Computed values

M'-TaYO4 [P2/c], O vacancy defect, 4g (0.27, 0.44, 0.99) by DD-RSH-CAM => E(2+/1+) - E_VBM 4.51 eV, E_CBM - E(2+/1+) 2.42 eV, E(1+/0) - E_VBM 4.56 eV, E_CBM - E(1+/0) 2.37 eV, E(0/1-) - E_VBM 5.83 eV, E_CBM - E(0/1-) 1.10 eV
Ce3Si2S8Br [C2/c], (110) surface, ending in half a plane of Br over Ce by r2SCAN => calculated band gap at the surface 0.44 eV
Ca3IrO6 [P21/c], (010) surface, ending in O over O, from the bulk band edges by HSE06 => electron affinity 4.86 eV
Sb2Te3 [R-3m] by r2SCAN+rVV10 => monolayer EA 4.17 eV, single-layer thickness (outermost atoms, center to center) 7.38 angstrom, layer strain upon isolation from the bulk -0.6 %, stacking period per layer in the parent crystal 10.33 angstrom, closest interlayer contact distance 3.88 angstrom
MgAg2SiS4 [I-4], H interstitial by HSE06 => E(1+/1-) - E_VBM 1.87 eV, E_CBM - E(1+/1-) 1.06 eV
Au2Sr4BaO8 [I4/mmm], N incorporated on the O sublattice by r2SCAN with HSE06 band edges => ZPL energy for hole capture by the -1 charge state 2.25 eV, E_rel (h⁺ capture at q = -1) 0.69 eV, mean energy of the phonons coupled to hole capture by a centre of charge -1 44 meV, lower bound on the Huang–Rhys factor S for hole capture in charge state -1 15.7, ΔEb (classical, nonradiative hole capture, q = -1) 0.87 eV, PL peak position for radiative hole capture by the -1 charge state 1.55 eV
B-Ta2O5 [C2/c], As incorporated on the Ta sublattice by HSE06 => ZPL position for electron capture by a center of charge +1 3.84 eV, E_rel (e⁻ capture at q = +1) 1.61 eV, mean energy of the phonons coupled to electron capture by a center of charge +1 54 meV, lower limit of the Huang-Rhys parameter for electron capture at q = +1 29.7, classical barrier for electron capture by multiphonon emission at a center of charge +1 0.78 eV, PL band maximum ħω_max for radiative capture of a CBM electron in charge state +1 2.23 eV
BeSiAsP [Cc], As vacancy defect by HSE06 => E(1+/0) - E_VBM 0.86 eV, E_CBM - E(1+/0) 0.85 eV, E(0/1-) - E_VBM 1.48 eV, E_CBM - E(0/1-) 0.23 eV
TaP(001) surface [I41md], terminated by Ta over P by r2SCAN => electron work function 4.44 eV
Y6SeO12 [R-3], interstitial H by r2SCAN with HSE06 band edges => luminescence band width at room temperature for capture of a hole by the defect with charge -1 0.55 eV
ZnK3H5(101) surface [I4/mcm], terminated by a half layer of H over H and K by r2SCAN => outward relaxation of surface H atoms relative to the slab center -0.19 angstrom
SrZrP2O8 [P-1], F incorporated on the O sublattice, Wyckoff position 2i (0.31, 0.9, 0.58) by r2SCAN with HSE06 band edges => E(1+/1-) - E_VBM 4.47 eV, E_CBM - E(1+/1-) 1.62 eV
Nb3MnSe6(10-10) surface [P6322], terminated by Nb2Se4 over MnNb2Se4 by r2SCAN => electron work function 4.56 eV
ZnSrPF [P4/nmm], H interstitial by r2SCAN with HSE06 band edges => E(1+/1-) - E_VBM 1.47 eV, E_CBM - E(1+/1-) 0.24 eV
Cu2Lu2O5(110) surface [Pna21], terminated by CuO over a half layer of Lu, O and Lu, from the bulk band edges by r2SCAN => E_vac − E_VBM 4.78 eV
CdCuAgGeSe4 [I-4], Cr incorporated on the Cu sublattice by r2SCAN+rVV10 with HSE06 band edges (remark: further charges may be stable) => no. of unpaired e⁻ (charge +1) 4, no. of unpaired e⁻ (charge 0) 5
Zn2Ge3O8 [C2/m], (100) surface, ending in Zn over 4 O, from the bulk band edges by HSE06 => electron affinity 3.22 eV
CuScSb2S5 [Cmc21], Mg on Cu's site, in the growth that favours it most by r2SCAN+rVV10 with HSE06 band edges => defect formation energy at the valence band maximum (q = +1) 0.04 eV, defect formation energy at the valence band maximum (q = -1) 2.91 eV
monoclinic HfO2, defect pair of Lu incorporated on the Hf sublattice and S incorporated on the O sublattice by HSE06 (remark: the host may rearrange around Lu_Hf–S_O(+5); Lu_Hf–S_O(+5) may not be converged; the host may rearrange around S_O(+6); S_O(+6) may not be converged; a level of Lu_Hf–S_O may be missing) => binding energy of the complex for (Lu_Hf-S_O)••••• formed from Lu_Hf′ + S_O•••••• (> 0 is attractive) 1.79 eV
AlZnAgF6 [P-31c], Pm incorporated on the Ag sublattice, at the chemical potential limit most favorable to the defect by r2SCAN with HSE06 band edges (remark: further charges may be stable) => defect formation energy at the valence band maximum (q = +2) -0.86 eV, defect formation energy at the valence band maximum (q = +1) 3.01 eV
InCdAgSe3 [Cm], N incorporated on the Se sublattice, 2a position (0.17, 0, 0.9), optimal growth conditions for forming this defect by r2SCAN+rVV10 with HSE06 band edges => defect formation energy at the valence band maximum (q = 0) 3.62 eV, defect formation energy at the valence band maximum (q = -1) 3.66 eV
AlGaAg2Y4(11-20) surface [R-3m], terminated by AlGaAg2Y4 over AlGaAg2Y4 by r2SCAN => surface energy 1.14 J m⁻²
CuRh4Sc3(0001) surface [R-3m], terminated by Rh over Sc and, on the other side, terminated by Sc over Rh by r2SCAN => averaged surface energy E_surf 2.02 J m⁻², directionally averaged mean tensile surface stress f 2.0 N/m
cubic Sc2O3 [Ia-3], defect pair of Al incorporated on the Sc sublattice and Mg incorporated on the Sc sublattice by HSE06 => binding energy of the complex for Fermi energy at mid-gap (> 0 is attractive) -0.08 eV, binding energy of the complex for Fermi energy at the conduction band edge (> 0 is attractive) -0.19 eV, binding energy of the complex for neutral defects (> 0 is attractive) 0.17 eV